At the transition-state theory on rev-vdW-DF2 on r2SCAN+rVV10 geometries level, a single H2S molecule on a free-standing h-BN monolayer with a pore formed by removing one six-membered ring and passivating each of the 6 edge atoms with one H (remark: not checked against measurements; rough, by a factor of ten or more; no tunnelling) shows a log₁₀ of the per-pore translocation rate in s⁻¹ from gas at 25 °C and 1 bar of -29.2 and a log₁₀ of the per-pore translocation rate in s⁻¹ from gas at 400 °C and 1 bar of -10.5.

According to BEEF-vdW on rev-vdW-DF2 geometries, an ordered monolayer of the amine C6H7N (R-NH2 → RNH2*, R = phenyl) on bare Mo(110) (remark: this kind of calculation missed its lab check) has a surface density that minimises the energy per adsorbed molecule (3.58, 4.09 and 4.77 compared) of 4.77 molecules/nm².

According to ωB97M-V/C-PCM//B3LYP-D4, the aqueous cleavage of the Ge-Ge bond of GeF3-GeH3 (a cluster model of germanium) by HF2⁻ (3 further explicit waters, etchant at 1 mol/L, associative path) (remark: this method missed its lab check) has a ΔG of the reactant complex vs. separated reactants (25 °C) of 37.3 kJ mol⁻¹, a relative Gibbs energy of intermediate 1 (adduct, 25 °C, separated reactants = 0) of -9.4 kJ mol⁻¹, a free energy of the second transition state (Ge–F bond formation and hydrogen transfer) with respect to the isolated reactants at 25 °C of 0.1 kJ mol⁻¹, a ΔG of the second intermediate vs. separated reactants (adduct, 25 °C) of 1.5 kJ mol⁻¹, a Gibbs energy of the third transition state relative to the separated reactants (Ge-Ge breaks, 25 °C) of 117.6 kJ/mol and an INT3 free energy at 25 °C referenced to infinitely separated reactants (after bond scission, with a new group on the reaction center) of 100.9 kJ mol⁻¹.

According to r2SCAN with semicore states, an O atom (bonded to 4 In at 2.13 to 2.30 Å) in amorphous InGaZnO_x (In/Ga/Zn molar ratio 4/1/1) (sample 3, generated by quenching, no defect introduced) (remark: such values missed their lab check; a learned potential made the glass) has an oxygen-17 quadrupolar coupling C_Q of -2.43 MHz.

At the r²SCAN level, silicon dioxide (SiO2) (space group P3121) (α-quartz-type, [0001] compressive loading, uniaxial stress conditions) (remark: past the first instability in r2SCAN) shows a transverse strain ε_[2-1-10] under an applied compressive strain of 24% of 12.7 %.

At the RPBE//r2SCAN+rVV10 level, the reaction GeH3CH3(g) → GeH2CH3* + H* (dissociative adsorption) at two bonded surface atoms (bare Ge and bare Ge) on H/Ge(110) surface, H-covered everywhere but the reaction site (1.36 nm² slab cell) (remark: not checked against measurements) shows a pre-reaction adsorption energy, negative when bound of 0.16 eV and an energy of reaction, from isolated reactants to product of -0.78 eV.

According to ωB97M-V//ωB97X-D3(BJ), the gas-phase dissociative electron attachment e⁻ + Ir(Me-amd)(cod) → Ir(cod)⁻ + Me-amd (Me-amd: N,N'-dimethylacetamidinato, cod: 1,5-cyclooctadiene) (remark: not checked against measurements) has a thermochemical threshold Eth(0 K) of 4.45 eV.

According to optB88-vdW//rev-vdW-DF2, N-precovered Ru(0001) (5.9 N per nm²) with adsorbed NH3 (simulation cell of 1.02 nm² in the surface plane) (remark: the same calculation in rev-vdW-DF2 missed its lab check on clean surfaces) has an adsorption energy (negative values indicate binding) of -1.54 eV and an E_ads − E_ads(clean surface), positive if weaker of -0.37 eV.

At the ωB97X-D3(BJ) level, gaseous GeH2(SMe2)⁺ (doublet, cation of: (dimethyl sulfide)dihydridogermanium) shows a Hirshfeld charge on Ge of 0.39 e, a Hirshfeld charge on each terminal H atom bonded to the central Ge of 0.00 e, a Hirshfeld charge on the dimethyl sulfide ligand of 0.61 e, a Hirshfeld spin population ρ_spin(Ge) of 0.75, a Hirshfeld Nα − Nβ for each terminal H on the central Ge of 0.07 and a Hirshfeld spin population on the dimethyl sulfide ligand of 0.12.

According to r2SCAN+rVV10, single K atom on unsupported graphene with one V_C point defect (remark: not checked against measurements) has a ΔE‡ for passage through the sheet, relative to the landing site of 8.77 eV.

According to r²SCAN, an O atom (bonded to 2 In, 1 Ga and 1 Zn; 3.56 Å from the defect) at interstitial H (charge -1; as H on metal; nearest metals Ga at 1.7 Å, Ga at 1.8 Å, Ga at 2.5 Å, In at 2.8 Å and Ga at 3.2 Å) in amorphous InGaZnO4 quenched at 270 K/ps (remark: not checked against measurements; a learned potential made the glass; usually not the lowest form at this charge; includes a lasting rearrangement of the glass; without the cell's charged background, about 0.2 eV higher per unit of positive charge; with the core hole its sign may differ) has an initial-state oxygen 1s core-electron binding energy minus its mean value in the film without defects of -0.16 eV and an initial-state O 1s core-level binding energy shift relative to the same atom in the defect-free structure of -0.09 eV.

According to ωB97M(2)//PBE0-D3(BJ), the gas-phase reaction GaCl2(OH) → GaCl2 + OH (remark: not checked against measurements) has a bond dissociation enthalpy (BDE) at 298 K of 421.3 kJ mol⁻¹.

At the LAK on r2SCAN geometries level, a Ga atom (bonded to 4 O at 1.81 to 1.85 Å) in amorphous InGaZnO_x (In/Ga/Zn molar ratio 1/3/2) (sample 7, generated by quenching, no defect introduced) (remark: such values missed their lab check; a learned potential made the glass; the sign means little, as η is near 1) shows a ⁷¹Ga quadrupolar coupling constant C_Q of -8.1 MHz.

At the CCSD(T)//ωB97X-D3(BJ) level, gaseous SiH3I (name: iodosilane) (remark: not checked against measurements) shows an adiabatic electron affinity (AEA) of 0.31 eV and a vertical photodetachment energy of the anion of 1.89 eV.

At the ωB97X-D3(BJ) level, the gas-phase reaction CoCl2 + N2H4 → Co(NH2NH)Cl + HCl shows a reaction entropy ΔSr (298 K, 1 bar) of 10.4 J/(mol K) and a zero-point energy correction to the reaction enthalpy of -16.0 kJ mol⁻¹.

According to rev-vdW-DF2, the surface reaction Al(CH3)3(a) → Al(CH3)2(a) + CH3(a) on Al-terminated θ-CuAl2(001) in the presence of preadsorbed Cl (8.2 atoms nm⁻²) (simulation cell of 1.46 nm² in the surface plane) (remark: this method missed its lab check on clean surfaces' barriers; the surface itself rearranges; the layer rearranges into a higher form than its reference, and a lower one may exist; any barrier to entering the layer is left out) has a transition-state energy relative to the gas-phase reactant of 0.01 eV.

At the harmonic transition-state theory on optB88-vdW//rev-vdW-DF2 level, the reaction C2H5* → C2H4* + H* on Al-terminated Al3Ta(110) (remark: the same calculation in rev-vdW-DF2 missed its lab check on barriers) shows a decadic logarithm of the forward rate coefficient in s⁻¹ at 200 °C of 0.6, a decadic logarithm of the forward rate coefficient in s⁻¹ at 300 °C of 2.7, a decadic logarithm of the forward rate coefficient in s⁻¹ at 400 °C of 4.3 and a log₁₀(k_−1/s⁻¹), reverse step, per site with θ = 1 for each reacting adsorbate, T = 300 °C of 9.0.

According to r2SCAN+rVV10, atomic neon (one atom) on freestanding 1L 1H-WS2 with one vacancy in the top S sublayer (in its physisorption well on the upper side) has a calculated Γ-point band gap (80-atom sheet supercell) of 1.48 eV.

According to r2SCAN+rVV10, a free-standing HfO2 slab (parent phase: monoclinic P21/c, orientation: (-111), cation layers: 6) (1 substitutional Mg (Hf site, central layers) and 1 V_O per 44 Å² supercell, clean slab) (remark: not checked against measurements; the k-mesh can miss a band edge) has an ionization energy (IE) on the side with the higher vacuum energy of 6.84 eV, an ionisation energy on the lower-vacuum-level side of 6.64 eV, an electron affinity (E_vac − EC), higher-E_vac face of 3.32 eV, an electron affinity χ at the face with the lower vacuum level of 3.11 eV and a calculated bandgap energy (counting any surface states) of 3.5 eV.

According to r2SCAN+rVV10, AlN (wurtzite), In content 16.7% of cation sites ((0001)-oriented film at +2% biaxial strain, single Al40In8N48 special quasirandom structure) (remark: not checked against measurements) has a low-frequency dielectric constant for E ⊥ c, clamped cell of 8.82 and an ε∥(0) for E ∥ c at fixed strain of 10.21.

At the LDA level, wurtzite AlN with 8.33% Mg on the cation sublattice and 8.33% O on the anion sublattice (single-domain, fully relaxed Al44Mg4N44O4 supercell, one special quasi-random structure) (remark: not checked against measurements) shows a C11 of 370 GPa, a C12 of 140 GPa, a C13 of 113 GPa, a C33 of 334 GPa and a C44 of 108 GPa.

At the rev-vdW-DF2 level, the atomic N adsorbate on the Rh(111) slab (weakest-bound N at 10.6 atoms/nm² (6/cell), most stable site, others still adsorbed) (remark: metastable, as a structure with two adatoms bonded lies lower) shows a frozen-host frequency of the lowest-lying of the three vibrational modes of the nitrogen atom of 456 cm⁻¹, a middle of the three vibrational frequencies of N (host atoms fixed) of 507 cm⁻¹ and a highest of the three vibrational frequencies of N (host atoms fixed) of 549 cm⁻¹.

According to CCSD(T)//ωB97X-D3(BJ), the gas-phase dissociative electron attachment e⁻ + TeH(tBu) → Te(tBu)⁻ + H (remark: not checked against measurements) has a thermochemical threshold Eth(0 K) of 0.90 eV.

At the r2SCAN with semicore states level, an In atom (bonded to 5 O at 2.05 to 2.44 Å) in amorphous InGaZnO_x (In/Ga/Zn molar ratio 5/1/6) (sample 2, generated by quenching, no defect introduced) (remark: such values missed their lab check, which had only other elements; a learned potential made the glass) shows a ¹¹⁵In nuclear quadrupole coupling constant (C_Q) of 287 MHz.

According to DD-RSH-CAM, O on Ge's site in zinc-blende GeSi (space group F-43m) (remark: a less sure level; unreliable, as a larger cell changes the relaxation energy greatly) has an avg. phonon energy (e⁻ capture at q = 0) of 38 meV.

According to harmonic transition-state theory on r2SCAN+rVV10//rev-vdW-DF2, hydrogen transfer to the surface (SiH4* → SiH3* + H*) on Si-terminated C54-TiSi2(111) with an initial Ti adatom density of 17.6 nm⁻² (simulation cell of 1.36 nm² in the surface plane) (remark: the same calculation in rev-vdW-DF2 missed its lab check on clean surfaces' barriers; may include the slab's own magnetism; an adsorbed state may be short-lived; it may split as it lands; the program warned about an electronic state; the saddle is mainly another motion than the bond's breaking) has a decadic logarithm of the forward rate coefficient in s⁻¹ at 200 °C of 12.0, a decadic logarithm of the forward rate coefficient in s⁻¹ at 300 °C of 12.0 and a decadic logarithm of the forward rate coefficient in s⁻¹ at 400 °C of 12.0.

At the LDA level, barium-doped HfO2 in the polar Pca2_1 phase, Ba on 3.12% of cation sites with compensating V_O on 1.56% of O sites (stress-free, single Hf31BaO63 special quasirandom structure, collective polarization reversal through the Pbcm intermediate with oxygen crossing the cation planes) (remark: the same calculation in r2SCAN+rVV10 missed its lab check; real films switch at far lower fields) shows an intrinsic switching field from the maximum slope of the energy path, forward of 21.4 MV/cm and an intrinsic coercive field for backward switching, from the steepest slope of the energy path of 19.5 MV/cm.

At the r2SCAN+rVV10 level, the band of the antisymmetric Si-H stretch of SiH3 bonded to Ge (2 modes per cell) at the reacting site after the step SiH3CH3(g) → SiH3* + CH3* (at neighbouring atoms of two dimers in one row (bare Ge and bare Ge)) on Si(001)-(2×1) surface terminated with hydrogen except at the reaction site (lateral cell size 2.4 nm²) (remark: the product may have lower forms) shows a mean bond length ⟨r⟩ of the stretching bonds of 1.485 Å and a Cartesian interatomic force constant along the bond of 16.7 eV/Å².

At the r²SCAN level, an H atom (neighbours In at 1.86 Å (which has 4 O), In at 2.01 Å (5 O); nearest O at 2.75 and 2.77 Å) at an O vacancy holding two H (charge +1; as two H on metals; the missing O was bonded to 2 In, 1 Ga and 1 Zn; nearest metals In at 2.1 Å, In at 2.1 Å, Ga at 2.3 Å, Zn at 2.8 Å and Ga at 3.3 Å) in amorphous InGaZnO_x (In/Ga/Zn molar ratio 3/1/2) (remark: a learned potential made the glass; this form is never the stable one in HSE06) shows an isotropic hyperfine constant A_iso of ¹H of 2.6 MHz, a ¹H hyperfine coupling tensor principal component (smallest in magnitude) of 0.6 MHz, a ¹H A-tensor principal value (middle by absolute value) of 1.1 MHz and an A_max(¹H) (hyperfine principal value of largest magnitude) of 6.1 MHz.

According to r2SCAN+rVV10, SiH2(NEt2)2 adsorbed on fluorinated monoclinic ZrO2(-111), with 18.0 F per nm² (not dissociated, surface concentration 0.75E14 cm-2) (remark: the surface is metastable, as it has a lower form; a bond of the surface opens) has a shortest adsorbate–surface H–Zr distance of 2.19 Å, a largest change in Si-H bond length on adsorption of 0.051 Å and a largest change in Si-N bond length on adsorption of -0.020 Å.

According to RPBE//rev-vdW-DF2, the reaction Al(CH2CHCH2)(C2H5)2* → Al(CH2CHCH2)(C2H5)* + C2H5* on Al/Co-terminated CoAl(110) (remark: close to its periodic image, so may depend on the cell's size; the barrier may be far too high, as the path may not begin at the reactant's lowest pose; the path may not begin at the reactant's pose) has a transition-state energy relative to the gas-phase reactant of -0.49 eV.

At the RPBE on rescaled r2SCAN geometries level, interstitial O (O(i)) in Ru2Al3 (space group I4/mmm) (H2O/H2 atmosphere at 1 bar per gas, in the absence of compound formation) (remark: not checked against measurements) shows a log₁₀ solubility of O (O/host atomic ratio) at 100 °C of -21.4, a log₁₀ solubility of O (O/host atomic ratio) at 400 °C of -12.8 and a log₁₀ solubility of O (O/host atomic ratio) at 800 °C of -8.6.